First-principles data

- GaTi3 [Pm-3n], Ge substituting for Ga (Ge(Ga)), 1 in 8: r2SCAN+D3(BJ) substitution energy -0.42 eV